formula	case	theory	magnetic moment within the SiH3's atomic spheres (at 10.62 fs) [μB]	magnetic moment within the SiH3's atomic spheres (at 23.44 fs) [μB]	magnetic moment within the SiH3's atomic spheres (at 38.84 fs) [μB]	magnetic moment within the SiH3's atomic spheres (at 63.04 fs) [μB]	magnetic moment within the SiH3's atomic spheres (at 96.04 fs) [μB]
bare buckled-dimer Si(100)-p(2×2) + H (13.5 nm⁻²)	recoil ejection of SiH3 from the surface, 1.18 nm² cell, 0 K, one simulation of a 3.858 eV kick along the outward normal to the whole SiH3 unit, which is anchored by 1 Si-Si bond and whose Si sits 0.90 Å below the top atom	r2SCAN molecular dynamics	0.00	0.00	0.00	0.24	0.31